First-principles data

formula  case  method  remark  emission width at 0 K (hole capture at charge 0) [eV]
m-HfO2  interstitial hydrogen atom (H_i), total magnetic moment 0 μB for q = +1 and 1 μB for q = 0, metastable configuration at q = 0  DD-r²SCAN  one charge is never the lowest (negative U); the host also self-traps holes; such values missed their lab check  0.55